DFT results

monoclinic K$_{2}$Li$_{2}$ZrSe$_{4}$ [C2/m] by GGA-PBEsol (remark: without LO-TO splitting) -> highest optical phonon frequency at Γ 421 1/cm
orthorhombic Hf$_{3}$V$_{2}$In [Cmmm] by GGA-PBEsol (remark: without LO-TO splitting) -> highest optical phonon frequency at Γ 199 1/cm